Compound & System & Functional & Remark & PKa at 25 °C \\
\hline
formation of the [Mo(OH)₅(H₂O)]⁻ anion by H⁺ release from aqueous [Mo(OH)₄(H₂O)₂] & - & PBE0-D3(BJ)/SMD//B3LYP-D4 with 12 explicit outer waters & the same calculation in ωB97M-V/SMD missed its lab check; the method's mean absolute error on like measurements is 2.2 log units & 6.9 \\
formation of the [Ni(SO₄)(OH)(H₂O)₄]⁻ anion by H⁺ release from aqueous [Ni(SO₄)(H₂O)₅] & ligand, in any protonation state: sulfate & r2SCAN-D4/SMD//B3LYP-D4 with 12 explicit outer waters & the same calculation in ωB97M-V/SMD missed its lab check; the method's mean absolute error on like measurements is 2.6 log units & 7.9 \\